Within r²SCAN, YSc2Cu3 in P4/mmm is found to have a stiffness matrix element C11 of 136 GPa, a stiffness matrix element C12 of 64.2 GPa, a stiffness matrix element C13 of 63.3 GPa, a stiffness matrix element C33 of 139 GPa, a stiffness matrix element C44 of 41.6 GPa and a stiffness matrix element C66 of 47.9 GPa. Ti4Ir2Zn3 in C2/m was studied in r²SCAN (remark: elastically unstable), where its stiffness matrix element C44 equals 3.4 GPa, its stiffness matrix element C55 equals 16.6 GPa, its stiffness matrix element C66 equals 50.5 GPa, its stiffness matrix element C15 equals -1.7 GPa, its stiffness matrix element C25 equals 16.1 GPa and its stiffness matrix element C35 equals -2.1 GPa. Within r2SCAN+rVV10, C₁₆H₁₁CdIN₂O in P1̄ is found to have a stiffness matrix element C44 of 7.1 GPa, a stiffness matrix element C55 of 5.4 GPa, a stiffness matrix element C66 of 4.3 GPa, a stiffness matrix element C14 of -1.1 GPa, a stiffness matrix element C15 of 1.7 GPa and a stiffness matrix element C16 of 2.3 GPa. As1 Ba2 F7 in C2/c was studied in r²SCAN, where its stiffness matrix element C11 equals 48.6 GPa, its stiffness matrix element C12 equals 8.9 GPa, its stiffness matrix element C13 equals -0.7 GPa, its stiffness matrix element C22 equals 37.6 GPa, its stiffness matrix element C23 equals 12.5 GPa and its stiffness matrix element C33 equals 58.7 GPa.